{"compound": "the gas-phase abstraction Ti(N(CH3)2)2Cl2 + Cl → Ti(CH3NCH2)(N(CH3)2)Cl2 + HCl", "method": "PBE0-D3(BJ)//ωB97X-D3(BJ)", "remark": "the same calculation in ωB97M-V missed its lab check on transition metals' reaction enthalpies", "enthalpy change from reactants to products at 298 K [kJ/mol]": -98.6}
{"compound": "InN (P63mc) with Sn on 6.25% of the In sites (2.0×10²¹ cm⁻³)", "system": "periodic array of neutral dopants, at the undoped r2SCAN lattice, no spin-orbit coupling", "method": "HSE06 on r2SCAN geometries", "remark": "not checked against measurements", "dopant-induced VB edge shift (host-core reference) [eV]": -0.071, "fraction of spectral weight preserved at the valence band edge [%]": 90, "Sn character at the top of the valence band [%]": 0.3, "CBM shift upon doping, with host-core alignment [eV]": -0.334, "CBM spectral weight [%]": 97, "Sn contribution to the conduction band minimum [%]": 4.4}